Formula	Symmetry	Case	Functional	Remark	Surface energy σ [J/m²]
Pb6S2SeTe3	#12	(010) surface plane, d_slab = 6.6 Å	LDA	doubtful: it includes the strain energy of another functional's geometry	0.64